First-principles data

r2SCAN predicts that Ga2GeO4 (No. 40) has a high-frequency dielectric constant ε_∞ of 3.55, an ionic dielectric constant of 5.59, a RI of 1.88, a Δn of 0.098, a sub-bandgap reflectance of 0.094 and an electronic polarisability of 11.3 Å³ per formula unit.
r²SCAN and r²SCAN+rVV10 predicts that hexagonal K3Bi (P63/mmc) has a high-frequency dielectric constant ε_∞ of 7.21, an ionic dielectric constant of 4.63, a RI of 2.69, a Δn of 0.169, a sub-bandgap reflectance of 0.209 and an electronic polarisability of 28.4 Å³ per formula unit.
HSE06 gives Ca2MgS3 (No. 164) a high-frequency dielectric constant ε_∞ of 4.66, a RI of 2.16, a Δn of 0.003, a sub-bandgap reflectance of 0.134 and an electronic polarisability of 16.7 Å³ per formula unit.
HSE06 gives Y2Te4O11 (No. 15) a high-frequency dielectric constant ε_∞ of 4.18, a RI of 2.04, a Δn of 0.272, a sub-bandgap reflectance of 0.118 and an electronic polarisability of 30.4 Å³ per formula unit.
HSE06 gives CsDyMo2O8 (No. 13) a high-frequency dielectric constant ε_∞ of 3.32, a RI of 1.82, a Δn of 0.054, a sub-bandgap reflectance of 0.085 and an electronic polarisability of 20.2 Å³ per formula unit.
r²SCAN and r²SCAN+rVV10 predicts that CdAlSbSe (No. 160) has a high-frequency dielectric constant ε_∞ of 8.15, an ionic dielectric constant of 2.65, a RI of 2.86, a Δn of 0.016, a sub-bandgap reflectance of 0.232 and an electronic polarisability of 19.3 Å³ per formula unit.
HSE06 gives NpO2(IO3) (Pna21) a high-frequency dielectric constant ε_∞ of 3.53, a RI of 1.88, a Δn of 0.101, a sub-bandgap reflectance of 0.093 and an electronic polarisability of 12.8 Å³ per formula unit.
HSE06 gives CsLaZnTe3 (Cmcm) a high-frequency dielectric constant ε_∞ of 5.70, a RI of 2.39, a Δn of 0.363, a sub-bandgap reflectance of 0.168 and an electronic polarisability of 33.4 Å³ per formula unit.
r²SCAN and r²SCAN+rVV10 predicts that BaBi2F12 (No. 1) has a high-frequency dielectric constant ε_∞ of 2.42, an ionic dielectric constant of 4.74, a RI of 1.56, a Δn of 0.028, a sub-bandgap reflectance of 0.047 and an electronic polarisability of 17.7 Å³ per formula unit.
r2SCAN gives Sr3W2O9 (No. 15) a high-frequency dielectric constant ε_∞ of 4.30, an ionic dielectric constant of 41.7, a RI of 2.07, a Δn of 0.120, a sub-bandgap reflectance of 0.122 and an electronic polarisability of 22.7 Å³ per formula unit.
r²SCAN+U and PBEsol+U gives monoclinic BiMnO3 (No. 15) a high-frequency dielectric constant ε_∞ of 11.4, an ionic dielectric constant of 30.1, a RI of 3.37, a Δn of 0.244, a sub-bandgap reflectance of 0.295 and an electronic polarisability of 11.6 Å³ per formula unit.
r²SCAN and r²SCAN+rVV10 predicts that thiogallate-type CdAl2Se4 has a high-frequency dielectric constant ε_∞ of 5.61, an ionic dielectric constant of 2.79, a RI of 2.37, a Δn of 0.022, a sub-bandgap reflectance of 0.165 and an electronic polarisability of 25.8 Å³ per formula unit.